First-principles data

Q: What does r2SCAN+rVV10 give for HfO2 in the tetragonal P42/nmc phase with 3.12% yttrium and 3.12% vanadium substitution on the cation sublattice (cell and ions relaxed to zero stress, single Hf30YVO64 SQS cell) (remark: not checked against measurements; the tetragonal cell is distorted, and is tetragonal only on average)?
A: The shortest edge length of the pseudo-cubic unit cell is 5.059 Å, the middle pseudocubic lattice parameter is 5.067 Å and the longest pseudocubic lattice parameter is 5.199 Å.

Q: What does HSE06 (partly with r2SCAN force constants) + T-matrix and Boltzmann transport give for substitutional manganese on the zinc site in wurtzite zinc(II) oxide (q = +1, S = 4/2, without phonon–carrier scattering, orientational average) (remark: the same calculation in r2SCAN missed its lab check on dopants that give free carriers; the defect's scattering is probably a little low; leaves out scattering by the defect's spin or reorientation; from a small supercell, whose images affect the defect strongly)?
A: The lattice thermal conductivity at 300 K for a defect concentration of 1 × 10¹⁷ cm⁻³ is 54.1 W m-1 K-1, the κ_lat(300 K) at a defect concentration of 1×10¹⁸ cm⁻³ is 53.9 W m-1 K-1, the κ_lat(300 K) at a defect concentration of 1×10¹⁹ cm⁻³ is 51.5 W m-1 K-1, the lattice thermal conductivity (LTC) with 1 × 10^20 defects/cm^3 at T = 300 K is 38.3 W m-1 K-1 and the phonon thermal conductivity at 300 K and a defect density of 1 × 10²¹ cm⁻³ is 15.6 W m-1 K-1.

Task: estimate the DFT (LDA) result for a bilayer of HfSSe (Se-Hf-S from the bottom) on HfSSe (S-Hf-Se from the bottom) in AbC CbA stacking (sites lettered from the bottom, anions in capitals) (remark: not checked against measurements).
Answer: total energy relative to the AbC AcB stacking 62.94 meV per unit cell and vertical distance between the nearest atomic planes of adjacent layers 3.538 Å

Task: estimate the LAK on r2SCAN geometries result for an O atom (bonded to 2 In and 1 Ga at 1.82 to 2.14 Å) in amorphous multicomponent oxide with In, Ga and Zn cations in a mole ratio of 4:1:1 (pristine, quenched model 7) (remark: such values missed their lab check; a learned potential made the glass).
Answer: ¹⁷O quadrupole coupling constant (C_Q) 4.30 MHz

Task: estimate the r2SCAN on r2SCAN+rVV10 geometries result for a Cl atom (in C6H18Cl2GeSbSi2; bonded to Ge; accepting an H bond from O; one of 2 alike) of the adsorbed product of the step O-GeCl3* + Sb(SiMe3)3 → O-GeCl2(Sb(SiMe3)2)* + SiMe3Cl (earlier: GeCl4 binds at O-H and loses Cl as HCl) on α-cristobalite SiO2 (101) with silanol number α_OH = 4.9 nm⁻² (single silanols) (adsorbed at a surface density of 0.61 × 10¹⁴ per cm²) (remark: the product may have lower forms).
Answer: ground-state Bader charge of Cl -0.56 e

Task: estimate the r2SCAN+rVV10 on rescaled r2SCAN geometries result for a chlorine interstitial in HfC (hafnium monocarbide) (Fm-3m, cubic) (lowest-energy site, Cl referenced to HCl with H2 as by-product) (remark: not checked against measurements).
Answer: energy of solution ΔE_sol (ZPE not included) 5.05 eV and ZPE-corrected solution energy (ZPE from r2SCAN) 5.06 eV

Task: estimate the transition-state theory with Eckart tunneling on ωB97M-V//ωB97X-D3(BJ) result for the gas-phase protolysis In(CH3)3 + PH3 → In(CH3)2(PH2) + CH4 (remark: this method missed its lab check on rates).
Answer: base-10 logarithm of the high-pressure-limit probability of reaction per collision at 100 °C -20.7, base-10 logarithm of the high-pressure-limit probability of reaction per collision at 200 °C -17.4, base-10 logarithm of the high-pressure-limit probability of reaction per collision at 300 °C -15.2 and base-10 logarithm of the high-pressure-limit probability of reaction per collision at 400 °C -13.5

Q: What does rev-vdW-DF2 give for the band of the rock of CH3 bonded to Si (mixed with the antisymmetric Si-C stretch of CH3 bonded to Si; the 2nd highest in wavenumber of 3 such; 2 modes per cell) at the reacting site after the step N-H* + SiMe3(NMe2) → N-SiMe3* + HNMe2 on Si(100)-(2×1) with coadsorbed NH2 and H (one pair per dimer, all NH2 along one edge of the dimer row) (1.2 nm² surface cell) (remark: not checked against measurements; the product may have lower forms)?
A: The integrated IR absorption intensity per cell, polarised along the surface normal is 5.9 km/mol.

Q: What does ωB97M-V/SMD//B3LYP-D4 with no outer waters give for the water-solvated [Pt(C2H3N3)(OH)4(H2O)] complex (octahedral, singlet, ligand bound by 1 ring N, protonated at ring N; ligand, in any protonation state: 1,2,4-triazole)?
A: The HOMO level is -9.593 eV, the LUMO level (possibly a diffuse orbital) is 0.461 eV, the Gibbs energy of solvation in a continuum solvent is -186.2 kJ mol⁻¹ and the molecular dipole moment is 14.00 D.

Task: estimate the rev-vdW-DF2 result for an ordered monolayer of the thiol C12H26S (R-SH → RS* + ½ H2, R = dodecyl) on Al(111) (clean surface) (packing density 4.84 molecules/nm², 1 per supercell).
Answer: number of tail bonds in the gauche conformation 0 per cell, average number of bonds to the surface 2 per molecule and mean d(S_mol–Al_surf) 2.45 Å

Task: estimate the optB86b-vdW on r2SCAN geometries result for vacancy-mediated rhodium diffusion in WC (tungsten monocarbide) (P-6m2, hexagonal) (substituting for W, as a complex with a vacant W site) (remark: not checked against measurements).
Answer: vacancy–solute binding energy, positive for attraction 0.63 eV

Q: What does DFT (r2SCAN) give for an O atom (bonded to 2 In and 1 Ga; 2.86 Å from the defect) at an O vacancy holding one H (charge +1; as H on metal; the missing O was bonded to 4 In; nearest metals In at 2.0 Å, In at 2.2 Å, In at 2.2 Å, In at 2.3 Å and Ga at 3.3 Å) in amorphous In-Ga-Zn oxide (In:Ga:Zn = 3:2:1) (remark: such values missed their lab check; a learned potential made the glass)?
A: The ¹⁷O quadrupole coupling constant (C_Q) is 5.22 MHz and the η (EFG) is 0.27.

Task: estimate the optB88-vdW//rev-vdW-DF2 result for the surface dissociation step C2H2(ad) → 2 CH(ad) on iridium(100) (remark: not checked against measurements).
Answer: ΔE_r (each adsorbed species calculated separately) -0.34 eV

Q: What does hybrid DFT (HSE06) give for substitutional zinc on the aluminum site complexed with an oxygen monovacancy in α-aluminium oxide (R-3c, rhombohedral) (ground-state structure at each charge state q) (remark: the supercell may bias an open shell's anisotropy; not checked against measurements)?
A: The ΔE_f (q = 0) at a hydrostatic volume change ΔV/V_0 = -1.5% is 79 meV, the ΔE_f (q = 0) at a hydrostatic volume change ΔV/V_0 = +1.5% is -86 meV, the strain-induced shift in formation energy under -2% in-plane biaxial strain on (001), charge state q = 0 is 149 meV, the strain-induced shift in formation energy under +2% in-plane biaxial strain on (001), charge state q = 0 is -218 meV, the formation energy at -1% strain under [100] uniaxial stress relative to the unstrained crystal, charge state 0, energetically most favourable orientation is -10 meV and the formation energy at +1% strain under [100] uniaxial stress relative to the unstrained crystal, charge state 0, energetically most favourable orientation is -71 meV.

Q: What does binary-encounter-Bethe (BEB) theory on G0W0 levels//ωB97X-D3(BJ) give for gaseous GeH2(OMe)2 (name: dimethoxygermane) (remark: not checked against measurements)?
A: The electron energy E_max at peak ionization cross section is 78 eV.

Task: estimate the ωB97M(2) with measured sublimation enthalpies and rev-vdW-DF2's formation energy of the solid result for the reaction Ti(CH3CH(CH3)O)4(g) + 2 Al(CH3)3(g) → TiAl(s) + Al(CH3CH(CH3)O)(CH3)2(g) + 5/6 CH3CH2CH3(g) + 13/6 CH3CHCH2(g) + 1/3 CH3CCH(g) + 3 CO(g) + 6 H2(g) (remark: the same calculation in ωB97M-V missed its lab check).
Answer: enthalpy of reaction at 298 K 8.61 eV